SevenNet-0 (machine-learned potential) run on InGaAlSb3 (Cm) finished: atomic volume = 32.2 Å3/atom